DFT results

## tetragonal yttrium cobalt nickel silicide (Y<sub>2</sub>CoNi<sub>4</sub>Si<sub>3</sub>) (space group P-4m2), -2% strain applied along the [100] axis
DFT (PBEsol) results
average DOS within approximately ±0.2 eV of the Fermi level: 0.832 states/eV per atom
spin polarization near E<sub>F</sub>: -21.43 %
maximum local spin moment: 1.425 μ_B
strain-induced change in total energy: 2.657 meV per atom
uniaxial stress (tension positive): -2.530 GPa

## rhombohedral LaFeO<sub>3</sub>
DFT-LDA results
total magnetic moment per atom: 0.79 μB per atom
lab value: LaFeO3 (orthorhombic perovskite, Pnma): saturation moment per atom 0.0088 μB (single crystal, in a saturating field, weak ferromagnetic moment of canted antiferromagnet, bulk)